Simulation summary

Mg solute at the Σ9 (221)[1$\bar{1}$0] STGB in fcc Ir, taking the place of iridium atoms, 2.25 solute atoms per square nanometre by r²SCAN -> d$_{min}$(Mg-Ir) 2.68 Å, Bader charge of the Mg solute 1.65 e, change in grain boundary normal expansion with respect to the clean boundary 0.00 Å